Simulation summary

Cu1 Rh1 Sr1 in C2/m, #12 by r²SCAN -> 4d orbital population per Rh atom (occupied states) 8.8, occupied Rh 4d band center relative to the Fermi level -1.79 eV, 3d orbital population per Cu atom (occupied states) 9.8, occupied Cu 3d band center relative to the Fermi level -2.78 eV
Sr3ZrV2O9 in C2 by r2SCAN+U -> bulk modulus K 164 GPa